DFT results

a free-standing GeO2(110) thin film (rutile, P42/mnm, 6 cation layers) (2×1 in-plane supercell, bare slab, 2 La replacing Ge plus 1 O vacancy in a 36 Å² cell, dopants in the topmost cation layer) was studied in one-shot HSE06 on r2SCAN+rVV10 orbitals and geometries (remark: the same calculation in r2SCAN+rVV10 missed its lab check), where its segregation energy relative to the film center (negative if favorable) equals -0.798 eV per La.

Within r2SCAN on r2SCAN+rVV10 geometries, a substrate-free ultrathin film of anatase-type TiO2 (parent space group I41/amd, (101) orientation, 6 cation layers) (2×1 cell, bare, 1 La_Ti + 1 H_i per 39 Å² cell, dopants in the second cation layer) (remark: the same calculation in r2SCAN+rVV10 missed its lab check) is found to have a segregation energy relative to the film center (negative if favorable) of -0.082 eV per La.

a free-standing (001) film of 6 cation layers cut from monoclinic (P21/c) Hf0.5Zr0.5O2 (Hf and Zr in alternate planes, 2×1 cell, bare, doped with 1 La for Hf and 1 F for O per 53 Å² cell, dopants in the second cation layer at the face with the lower vacuum level before doping) was studied in one-shot HSE06 on r2SCAN+rVV10 orbitals and geometries (remark: the same calculation in r2SCAN+rVV10 missed its lab check), where its segregation energy relative to the film center (negative if favorable) equals -0.413 eV per La.

an unsupported 6-cation-layer ZrO2 (-111) slab cleaved from the monoclinic P21/c phase (unpassivated, 1 La on Zr sites and 1 F on O sites per 44 Å² surface cell, dopants in the subsurface cation layer) was studied in r2SCAN on r2SCAN+rVV10 geometries (remark: the same calculation in r2SCAN+rVV10 missed its lab check), where its segregation energy relative to the film center (negative if favorable) equals -0.133 eV per La.

a free-standing (111) film of 6 cation layers cut from polar orthorhombic (Pca21) HfO2 (polar axis c, 1×2 cell, with 2 × (OH⁻ added on the positive face and H⁺ added on the negative face), doped with 2 La for Hf and 1 O vacancy per 90 Å² cell, dopants in the outermost cation layer at the polarization's positive face) was studied in PBEsol on r2SCAN+rVV10 geometries (remark: the same calculation in r2SCAN+rVV10 missed its lab check), where its segregation energy relative to the film center (negative if favorable) equals -2.151 eV per La.

the 8-cation-layer α-Al2O3(01-12) slab (corundum, R-3c) in vacuum (1 substitutional La on Al sites per 97 Å² cell, first cation layer, no adsorbates, 2×2 in-plane supercell, hkl relative to a 4.8 Å × 4.8 Å × 13.0 Å cell) was studied in r2SCAN+rVV10 (remark: this method missed its lab check), where its segregation energy relative to the film center (negative if favorable) equals -4.894 eV per La.